Formula; Symmetry; Theory; Result
LaRuZn3; P21/m; r²SCAN; "states at the Fermi level per eV per atom of its element (La 5d) 0.47; states at the Fermi level per eV per atom of its element (La 4f) 0.094; states at the Fermi level per eV per atom of its element (Ru 4d) 0.85; states at the Fermi level per eV per atom of its element (Zn 3d) 0.009"
hexagonal Ti2Mn3Fe; No. 194; r²SCAN; "states at the Fermi level per eV per atom of its element (Ti 3d) 0.72; states at the Fermi level per eV per atom of its element (Mn 3d) 0.57; states at the Fermi level per eV per atom of its element (Fe 3d) 0.49"
tetragonal La2Rh3CuSi4; No. 115; r²SCAN; "states at the Fermi level per eV per atom of its element (La 5d) 0.82; states at the Fermi level per eV per atom of its element (La 4f) 0.096; states at the Fermi level per eV per atom of its element (Rh 4d) 0.65; states at the Fermi level per eV per atom of its element (Cu 3d) 0.17; states at the Fermi level per eV per atom of its element (Si 3p) 0.52"
TaRhPd; Cmcm; r²SCAN; "states at the Fermi level per eV per atom of its element (Ta 5d) 0.31; states at the Fermi level per eV per atom of its element (Rh 4d) 0.25; states at the Fermi level per eV per atom of its element (Pd 4d) 0.061"